First-principles data

| Crystal | System | Theory | Result |
|---|---|---|---|
| gaseous Zr(OMe)4(SMe2) | name: (dimethyl sulfide)tetramethoxozirconium | ωB97X-D3(BJ) | net Hirshfeld charge on the Zr atom 0.74 e; least positive Hirshfeld partial charge on a methoxide ligand -0.25 e; highest Hirshfeld charge on a methoxy ligand -0.23 e; dimethyl sulfide ligand Hirshfeld charge 0.21 e |
| gaseous Zr(GeH3)(NMe2)3 | name: tris(dimethylamido)(germyl)zirconium | ωB97X-D3(BJ) | net Hirshfeld charge on the Zr atom 0.57 e; Hirshfeld charge on the germyl ligand -0.27 e; Hirshfeld charge per dimethylamido ligand -0.10 e |